First-principles data

rhombohedral Ga5N2PAs2 in R3m, (11-20) face, film thickness 5.5 Å | HSEsol (remark: doubtful: it includes the strain energy of another functional's geometry) | specific surface energy 0.62 J m-2
IrAl3 in Cmcm, (001) surface, 4.2 Å film | DFT-PBEsol | specific surface energy 1.96 J m-2
tetragonal Ti2Ge in P4/nmm, (001) face, film thickness 14.2 Å | DFT-PBEsol | specific surface energy 1.72 J m-2
monoclinic GaInTi4 in C2/m, (100) face, film thickness 13.5 Å | SevenNet-0 (machine-learned potential) | specific surface energy 1.98 J m-2
cubic RhCa2 in Fm-3m, (111) face, film thickness 7.9 Å | CHGNet 0.3.0 (machine-learned potential) | specific surface energy 0.46 J m-2
tetragonal InLaO in P4/nmm, (100) face, film thickness 4.0 Å | GAM (remark: doubtful: it includes the strain energy of another functional's geometry) | specific surface energy 0.66 J m-2
SrAg2Al2 in I4/mmm, (100) surface, 4.3 Å film | HISS (remark: doubtful: it includes the strain energy of another functional's geometry) | specific surface energy 0.89 J m-2
Co2AgAl4 in R-3m, (11-20) surface, 4.2 Å film | DFT-PBEsol | specific surface energy 1.69 J m-2
hexagonal ZnAu3 in P-6m2, (11-20) face, film thickness 8.7 Å | DFT (LDA) (remark: doubtful: it includes the strain energy of another functional's geometry) | specific surface energy 1.67 J m-2
tetragonal Ti3ZrN4 in I4/mmm, (100) face, film thickness 6.5 Å | DFT (LDA) (remark: doubtful: it includes the strain energy of another functional's geometry) | specific surface energy 1.72 J m-2
monoclinic Zn3CdS4 in Cm, (010) face, film thickness 3.9 Å | r2SCAN+SOC (remark: doubtful: it includes the strain energy of another functional's geometry) | specific surface energy 0.37 J m-2
tetragonal Au5Hf3 in P4/mmm, (110) face, film thickness 7.4 Å | DFT-r2SCAN | specific surface energy 1.36 J m-2
tetragonal WV8 in I4/mmm, (101) face, film thickness 5.7 Å | MACE-MPA-0 (machine-learned potential) | specific surface energy 2.77 J m-2
tetragonal Zr2N in I41/amd, (101) face, film thickness 8.1 Å | DFT-HSE06 (remark: doubtful: it includes the strain energy of another functional's geometry) | specific surface energy 2.35 J m-2
rhombohedral Ta2Hf2C3 in R3m, (11-20) face, film thickness 4.8 Å | DFT-HSE06 (remark: doubtful: it includes the strain energy of another functional's geometry) | specific surface energy 3.41 J m-2
tetragonal FeYGe in I4/mmm, (100) face, film thickness 8.0 Å | DFT-PBEsol | specific surface energy 1.75 J m-2
Ru3Ir2Ni in P3m1, (11-20) surface, 6.7 Å film | SevenNet-l3i5 (machine-learned potential) | specific surface energy 2.34 J m-2
tetragonal PtCaSiGe2 in I4mm, (100) face, film thickness 4.4 Å | DFT-HSE06 (remark: doubtful: it includes the strain energy of another functional's geometry) | specific surface energy 0.89 J m-2
tetragonal GaNi2Ti in P4/mmm, (110) face, film thickness 8.5 Å | HSE12+SOC (remark: doubtful: it includes the strain energy of another functional's geometry) | specific surface energy 1.50 J m-2
TaZn8 in I4/mmm, (100) surface, 4.1 Å film | WC (remark: doubtful: it includes the strain energy of another functional's geometry) | specific surface energy 1.68 J m-2
CdCoOS in P4/nmm, (100) surface, 11.2 Å film | DFT-HSE06 (remark: doubtful: it includes the strain energy of another functional's geometry) | specific surface energy 0.72 J m-2
tetragonal Tl2MgSiTe4 in I-42m, (100) face, film thickness 16.7 Å | DFT-PBEsol | specific surface energy 0.19 J m-2
tetragonal Pt2Ir2La2P3 in I-4m2, (100) face, film thickness 6.1 Å | SOGGA (remark: doubtful: it includes the strain energy of another functional's geometry) | specific surface energy 1.79 J m-2
cubic AlCuRhSc in F-43m, (110) face, film thickness 8.7 Å | HISS (remark: doubtful: it includes the strain energy of another functional's geometry) | specific surface energy 1.47 J m-2
cubic CoSe2 in Fd-3m, (001) face, film thickness 7.2 Å | DFT (LDA) (remark: doubtful: it includes the strain energy of another functional's geometry) | specific surface energy 0.64 J m-2
tetragonal AlIn4Sb5 in I-4m2, (100) face, film thickness 6.9 Å | DFT-HSE06 | specific surface energy 0.48 J m-2
MgHg2SeTe2 in Cm, (010) surface, 9.0 Å film | DFT-HSE06 | specific surface energy 0.19 J m-2
monoclinic Ag2Ca3Ba2 in C2/m, (110) face, film thickness 4.2 Å | r2SCAN+SOC (remark: doubtful: it includes the strain energy of another functional's geometry) | specific surface energy 0.53 J m-2
rhombohedral AlCu4Ag2 in R3m, (11-20) face, film thickness 4.1 Å | r2SCAN+D3(BJ)-ATM (remark: doubtful: it includes the strain energy of another functional's geometry) | specific surface energy 1.54 J m-2
Y6GaSb2 in P-62m, (10-10) surface, 7.1 Å film | PET-OMat-S (machine-learned potential) | specific surface energy 0.81 J m-2
YAgAl in P-62m, (10-10) surface, 18.6 Å film | DFT-HSE06 (remark: doubtful: it includes the strain energy of another functional's geometry) | specific surface energy 1.33 J m-2
rhombohedral Al4InAsSb4 in R3m, (11-20) face, film thickness 6.5 Å | MS1 (remark: doubtful: it includes the strain energy of another functional's geometry) | specific surface energy 0.61 J m-2